Q: What does HSE06 give for Ag on Al's site in AlSb [F-43m]?
A: The minimum Ag–Sb interatomic distance in charge state 0 is 2.69 Å, the distance of the Ag atom from the lattice site, charge 0 is 0.03 Å, the minimum Ag–Sb interatomic distance in charge state -1 is 2.67 Å and the distance of the Ag atom from the lattice site, charge -1 is 0.00 Å.